optB88-vdW run on LiHg2BSe4 (I-4, #82), -1.5% isotropic strain within the (001) plane finished: volume = 23.7 Å³ per atom